DFT results

Zr₃Ti₃GaBi₂ (No. 189), +1.6% biaxial strain parallel to (0001)
functional: PBEsol
density of states within about 0.2 eV of the Fermi level: 0.454 states/eV per atom
energy relative to the unstrained cell: 6.039 meV/atom
mean in-plane stress, positive in tension: 2.831 GPa

PtGe3Ni2Si3 (Amm2)
functional: PBEsol
density of states within about 0.2 eV of the Fermi level: 0.394 states/eV per atom

C40 TiSi₂ (No. 180), at a pressure of 1.5 GPa
functional: HLE17
density of states within about 0.2 eV of the Fermi level: 0.437 states/eV per atom

MnRu₂PtNi₄ (No. 123), with the lattice vectors of MnCo₂PtNi₄
functional: PBEsol
density of states within about 0.2 eV of the Fermi level: 1.387 states/eV per atom
spin polarisation near the Fermi level: 14.13 %
shear modulus (Hill average): 142.7 GPa
Young's modulus (Hill average): 374.2 GPa
elastic constant C11: 470.7 GPa
elastic constant C12: 298.7 GPa

V₂Ag₅ (No. 139)
functional: AM05
density of states within about 0.2 eV of the Fermi level: 0.656 states/eV per atom

Ti₂ZrRuN₄ (No. 187), at a pressure of 9 GPa
functional: PBEsol
density of states within about 0.2 eV of the Fermi level: 0.623 states/eV per atom

Ni₄Cd₃Al (No. 139), with the lattice vectors of Pd₄Cd₃Al
functional: HSE06
density of states within about 0.2 eV of the Fermi level: 0.456 states/eV per atom
elastic constant C11: 73.62 GPa
elastic constant C12: 26.18 GPa
elastic constant C13: 48.72 GPa
elastic constant C33: 55.32 GPa
elastic constant C44: 26.63 GPa

Ba₂HfTaO₆ (No. 123), -2% biaxial strain parallel to (110)
functional: BLYP
density of states within about 0.2 eV of the Fermi level: 0.228 states/eV per atom

MnOs6Ga (P-6m2), on the lattice of MnNi6Ga
functional: optB88-vdW
density of states within about 0.2 eV of the Fermi level: 0.818 states/eV per atom

ordered Hf₀.₅Zr₀.₅Ag₄ (No. 12), under uniaxial strain of +1.2% in the [100] direction
functional: HSE06
density of states within about 0.2 eV of the Fermi level: 0.380 states/eV per atom
energy relative to the unstrained cell: 1.028 meV/atom
uniaxial stress, positive in tension: 1.083 GPa

ordered Ge₁.₅Si₀.₅C (No. 44), at a pressure of 5 GPa
functional: OFR2
density of states within about 0.2 eV of the Fermi level: 0.234 states/eV per atom

YZnGa (No. 187)
functional: BEEF-vdW
density of states within about 0.2 eV of the Fermi level: 0.598 states/eV per atom
mean Fermi velocity: 5.184 10⁵ m/s
energy relative to the P63/mmc structure: 11.56 meV/atom